When gaseous Ni(SiClF2)(tmeda)Cl (tmeda: tetramethylethylenediamine) is calculated with r²SCAN-D4//ωB97X-D3(BJ), the energy of the triplet relative to the singlet is 23.5 kJ/mol.

When gaseous CrO(NH2NH)(OH)Cl2 is calculated with r²SCAN-D4//ωB97X-D3(BJ) (remark: spin-contaminated; hybrids probably favor this open-shell state too much), the energy of the triplet relative to the singlet is 1.5 kJ/mol.

We ran r²SCAN-D4//ωB97X-D3(BJ) on gaseous Mo(NH2)4 and found that its energy of the triplet relative to the singlet is 14.5 kJ/mol.

When gaseous CrO(NH2)(OH)Cl2 is calculated with PW6B95-D3(BJ)//ωB97X-D3(BJ) (remark: spin-contaminated; hybrids probably favor this open-shell state too much), the energy of the triplet relative to the singlet is -1.5 kJ/mol.